DFT results

When the band of the Si-O stretch of OH bonded to Si (mixed with the bend of OH bonded to Si; motion of the slab's own bonds; 6 modes per cell) at the reacting site before the step O-H* + SiMe3(OEt) → O-SiMe2(OEt)* + CH4 on OH-terminated α-cristobalite SiO<sub>2</sub>(101) with 4.9 single Si-OH groups per nm² (1.6 nm² cell) is calculated with rev-vdW-DF2, the mean bond length ⟨r⟩ of the stretching bonds is 1.645 angstrom.